First-principles data

Pb at the Ti position (site 2 of 3) in Ti3HfC3N (R3m) (x_Pb = 16.7%) was studied in LAK, where its density of states within about 0.4 eV of the Fermi level equals 0.206 states/eV per atom.

the iron nickel rhodium sulfide FeNiRh4S8 (F-43m) was studied in OFR2, where its density of states within about 0.4 eV of the Fermi level equals 0.576 states/eV per atom.

Within mBEEF, a neutral vacancy on the Se sublattice (site 2 of 3) in VMo3S5Se3 (P3m1) (36 atoms/cell) is found to have a density of states within about 0.4 eV of the Fermi level of 0.147 states/eV per atom, a spin polarisation near the Fermi level of -21.37 %, a net spin moment of the cell of 2.959 μB and a largest spin moment on one atom of 1.154 μB.

Within TM, ScPdSn (P-62m) is found to have a density of states within about 0.4 eV of the Fermi level of 0.416 states/eV per atom.

Ti at the Sc position (8-fold site) in Sc-Pt-Ag compound Sc4Pt3Ag (R-3m) (sublattice concentration 1/16) was studied in r²SCAN+SOC, where its density of states within about 0.4 eV of the Fermi level equals 0.621 states/eV per atom.

Pt3FeV2Ti6N3 (C2/m) was studied in r2SCAN (remark: doubtful: the average over energy may be far from the value at the Fermi level itself, and can even change the other way), where its density of states within about 0.4 eV of the Fermi level equals 0.591 states/eV per atom.

Mo at the W position (site 1 of 2) in W-Ru-Ir compound W2Ru3Ir3 (P-6m2) (sublattice concentration 1/6) was studied in r2SCAN, where its density of states within about 0.4 eV of the Fermi level equals 0.520 states/eV per atom.

Pd substituting for Ni in Sc3NiZn2 (C2/m) (1 in 4) was studied in HISS, where its density of states within about 0.4 eV of the Fermi level equals 0.459 states/eV per atom.

Within PBEsol, Sb at the Sn position in Au-Sn compound Au4Sn3 (I-43d) (sublattice concentration 1/12) is found to have a density of states within about 0.4 eV of the Fermi level of 0.362 states/eV per atom.

Within r2SCAN, neutral antisite Zr on the Rh sublattice in Zr-Mo-Rh compound Zr2MoRh (Fm-3m) (32 atoms/cell) (remark: doubtful) is found to have a density of states within about 0.4 eV of the Fermi level of 0.659 states/eV per atom.

Within BEEF-vdW, Ca at the Mn position (5-fold site) in Mn3N2 (trimanganese dinitride) (I4/mmm) (sublattice concentration 1/24) is found to have a density of states within about 0.4 eV of the Fermi level of 0.568 states/eV per atom, a spin polarisation near the Fermi level of 6.58 %, a net spin moment of the cell of 3.344 μB and a largest spin moment on one atom of 2.980 μB.

Within PBEsol, Co at the Ni position in zirconium nickel antimonide Zr5NiSb3 (P6_3/mcm) (x_Co = 16.7%) is found to have a density of states within about 0.4 eV of the Fermi level of 0.678 states/eV per atom.